Simulation summary

When C12H12F4I2N2 [P-1] is calculated with r2SCAN+rVV10, the volume is 11 Å³ per atom.